r2SCAN+rVV10//rev-vdW-DF2 predicts that the reaction BOC(CF3)(CHC(CF3)(O))* → hfac* + B* on Ir(100) (hfac: hexafluoroacetylacetonate) (remark: the same calculation in rev-vdW-DF2 missed its lab check) has a forward barrier E$_a$,fwd, referenced to the adsorbed reactant of 1.09 eV.
RPBE//rev-vdW-DF2 gives the reaction Rh(acac)(cod)* → Rh(CH3C(O)CHC(CH2)O)(cod)* + H* on Rh(211) precovered with 11.2 H per nm² (1.78 nm² cell, acac: acetylacetonate, cod: 1,5-cyclooctadiene) (remark: the reactant is unbound in this method, so this means little) a forward barrier E$_a$,fwd, referenced to the adsorbed reactant of 0.24 eV.
r2SCAN+rVV10//rev-vdW-DF2 predicts that CH$_3$OH(ads) → CH$_2$OH(ads) + H(ads) on Ru(0001) with 1.3 nm⁻² of preadsorbed 2,3-dimethylbutadiene (1.59 nm² cell, dmbd: 2,3-dimethylbutadiene) (remark: the same calculation in rev-vdW-DF2 missed its lab check on clean surfaces' barriers) has a forward barrier E$_a$,fwd, referenced to the adsorbed reactant of 0.68 eV and a reverse activation barrier from the separately adsorbed products of 0.94 eV.
rev-vdW-DF2 predicts that the reaction Al(C2H5)3I* → Al(C2H5)2I* + C2H5* on Al/Cu-terminated θ-CuAl2(101) (remark: this method missed its lab check; the surface itself rearranges; the barrier may be too low, as DFT didn't follow the whole path) has a forward barrier E$_a$,fwd, referenced to the adsorbed reactant of 0.50 eV.
rev-vdW-DF2 gives HCOOH* → HCOO* + H* on acac-precovered Mo(110) (2.3 acac/nm²) (1.75 nm² cell, acac: acetylacetonate) (remark: this method missed its lab check on clean surfaces' barriers; the layer has a lower arrangement that the search missed) a forward barrier E$_a$,fwd, referenced to the adsorbed reactant of 0.36 eV and a reverse activation barrier from the separately adsorbed products of 1.49 eV.